Simulation summary

Q: What does DFT-PBEsol give for the band of the Si-O stretch of OH bonded to Hf and Si (one mode per cell) at the reacting site after the step Ge-O-H* + HfCl4 → Ge-O-HfCl3* + HCl (earlier: GeCl4 binds at O-H and loses Cl as HCl, then H2O replaces the grafted group's Cl with OH, releasing HCl (three times)) on hydroxylated (101) face of α-cristobalite SiO2 with 4.9 OH nm⁻² present as single silanols (cell area 1.6 nm²) (remark: the product may have lower forms)?
A: The bond length averaged over the stretching bonds is 1.700 Å.